DFT results

formula & case & functional & remark & result \\
\hline
the reaction Al(CH3)Cl* → AlCl* + CH3* on Ru(0001) & - & rev-vdW-DF2 & this method puts whole depositions too far uphill & reaction energy (each species adsorbed separately) -0.34 eV \\
bare Mo(110) surface & reaction Mo(NMe2)4 → C8H23MoN4* + H* (by C-H scission; Mo(NMe2)4 = tetrakis(dimethylamido)molybdenum) at a full inhibitor layer of aniline (bound by aniline → C6H6N* + ½ H2; 2.6 per nm²), A = 1.54 nm² per cell & optB88-vdW//r2SCAN+rVV10 & not checked against measurements; other bonds change too; the inhibitors move aside, over an unknown barrier & reaction energy (from the separated reactants to the adsorbed products) 0.09 eV \\